Computed values

## Mg3Zr4 [P63/m], (0001) surface, 7.5 Å film
mBEEF results
near-Fermi-level density of states (DOS, window half-width ≈ 0.2 eV): 1.036 states/eV per atom

## Au1 Si1 Y1 [P63mc]
r2SCAN results
near-Fermi-level density of states (DOS, window half-width ≈ 0.2 eV): 0.390 states/eV per atom

## Sr4CaZn [P4/mmm], (110) surface, 11.1 Å film
HSE06 results
remark: doubtful
near-Fermi-level density of states (DOS, window half-width ≈ 0.2 eV): 0.925 states/eV per atom

## Ag3 Au1 In1(11-20) surface [R3m], slab thickness = 10.4 Å
LDA results
near-Fermi-level density of states (DOS, window half-width ≈ 0.2 eV): 0.384 states/eV per atom

## Ag5 F4 S1(110) surface [I4/m], slab thickness = 11.0 Å
OFR2 results
near-Fermi-level density of states (DOS, window half-width ≈ 0.2 eV): 0.448 states/eV per atom

## In1 Nb1 Ti2(110) surface [P4/mmm], slab thickness = 4.7 Å
r²SCAN+SOC results
near-Fermi-level density of states (DOS, window half-width ≈ 0.2 eV): 1.365 states/eV per atom

## Nb1 Ta1 Ti3, (110) film, approximately 10 Å thick, indexed in the unit cell of the ordered structure
BEEF-vdW results
near-Fermi-level density of states (DOS, window half-width ≈ 0.2 eV): 1.636 states/eV per atom

## P4 V1, (001) film, slab thickness of about 8 Å
r2SCAN results
near-Fermi-level density of states (DOS, window half-width ≈ 0.2 eV): 0.542 states/eV per atom

## Ba2 Cu1 Pt1(11-20) surface [R3m], slab thickness = 8.9 Å
PBEsol results
near-Fermi-level density of states (DOS, window half-width ≈ 0.2 eV): 0.821 states/eV per atom

## Co1 Mo1 Nb1 Ti1(100) surface [Imm2], slab thickness = 11.1 Å
PBEsol results
near-Fermi-level density of states (DOS, window half-width ≈ 0.2 eV): 1.218 states/eV per atom

## NbPtCu, (11-20) film, about 9 Å thick, with Ni for the outermost Cu
PBEsol results
near-Fermi-level density of states (DOS, window half-width ≈ 0.2 eV): 0.880 states/eV per atom

## Co1 Ga1 Ge1(110) surface [F-43m], slab thickness = 11.8 Å
LDA results
near-Fermi-level density of states (DOS, window half-width ≈ 0.2 eV): 0.725 states/eV per atom

## AgCuAu2Sn2 [Cmme], (010) surface, 19.9 Å film
vdW-DF3-opt2 results
near-Fermi-level density of states (DOS, window half-width ≈ 0.2 eV): 0.384 states/eV per atom

## Ru4Co, (0001) film, about 11 Å thick ({111} on the underlying cubic axes), with Fe for the outermost Ru
r2SCAN results
near-Fermi-level density of states (DOS, window half-width ≈ 0.2 eV): 1.431 states/eV per atom
spin polarization P close to the Fermi level: -32.66 %
maximum site-projected spin moment: 3.185 μB

## Ag2Cu3Al, (001) film, about 13 Å thick (on the ordered crystal's own axes), with Co for the outermost Ag
PBEsol+SOC results
near-Fermi-level density of states (DOS, window half-width ≈ 0.2 eV): 0.676 states/eV per atom
maximum site-projected spin moment: 1.458 μB
maximum absolute site-resolved orbital moment m_orb: 0.127 μB

## Ge1 La6 Te5(010) surface [C2/m], slab thickness = 13.5 Å
r2SCAN results
near-Fermi-level density of states (DOS, window half-width ≈ 0.2 eV): 0.610 states/eV per atom